Calculated properties

rutile titania, Mg dopant on a Ti site, charge -1, spin 1/2, about Cs symmetry, nucleus: Ti with 6 O at 1.85 to 2.10 Å, 2.1 Å from the atom with the most spin by r2SCAN on HSE06 geometries (remark: this charge is never the stable one) → e²qQ/h of ⁴⁷Ti -11.3 MHz, Voronoi spin population of the atom -0.025 electrons
rutile stannic oxide (P4₂/mnm, #136), Ti dopant on a Sn site, charge +1, spin 1/2, about C2v symmetry, nucleus: Ti with 6 O at 1.85 to 2.21 Å, part of the defect, 2.21 Å from the atom with the most spin by r2SCAN on HSE06 geometries (remark: not checked against measurements) → e²qQ/h of ⁴⁷Ti -20.6 MHz
4H-SiC (P63mc), interstitial Ti, 4H polytype, charge +3, spin 1/2, about Cs symmetry, nucleus: Ti with 6 C at 1.96 to 2.42 Å and 6 Si at 2.23 to 2.54 Å, part of the defect and with the most spin by r2SCAN on HSE06 geometries (remark: not checked against measurements; a mean over unlike nuclei or directions) → e²qQ/h of ⁴⁷Ti 35.0 MHz
diamond cubic Si (Fd-3m), interstitial Ti, charge +1, spin 3/2, about Td symmetry, nucleus: Ti with 10 Si at 2.47 to 2.77 Å, part of the defect and with the most spin by r2SCAN on HSE06 geometries (remark: not checked against measurements) → e²qQ/h of ⁴⁷Ti 0.00 MHz
baddeleyite-type hafnium dioxide, pair made of a Ti dopant on a Hf site and an O vacancy defect, charge +1, spin 1/2, on the O site with 3 Hf at a mean 2.08 Å, about C1 symmetry, nucleus: Ti with 6 O at 1.96 to 2.28 Å, part of the defect and with the most spin by PBEsol on HSE06 geometries (remark: not checked against measurements) → e²qQ/h of ⁴⁷Ti -29.7 MHz
tetragonal SrTiO3 (I4/mcm), vacancy of O next to a vacancy of Sr, charge +1, spin 1/2, on the O site with 4 Sr and 2 Ti at a mean 2.49 Å, about C1 symmetry, nucleus: Ti with 5 O at 1.76 to 1.93 Å, 1.93 Å from the atom with the most spin by r2SCAN on HSE06 geometries (remark: this charge is never the stable one; some of the distortion may be the host's own) → e²qQ/h of ⁴⁷Ti 54.7 MHz, Voronoi spin population of the atom -0.038 electrons
β-silicon nitride (P6₃/m, #176), Ti dopant on a Si site, charge -2, spin 1, about Cs symmetry, nucleus: Ti with 5 N at 1.96 to 2.67 Å, part of the defect and with the most spin by r2SCAN on HSE06 geometries (remark: not checked against measurements; the sign means little, as η is near 1) → e²qQ/h of ⁴⁷Ti -27.7 MHz
HfZrO4 (Pc), Ti on Hf's site, polar orthorhombic phase, Hf and Zr in alternate (001) planes, charge -2, spin 1, about C1 symmetry, nucleus: Ti with 7 O at 2.15 to 2.41 Å, part of the defect and with the most spin by PBEsol on HSE06 geometries (remark: not checked against measurements) → e²qQ/h of ⁴⁷Ti -23.6 MHz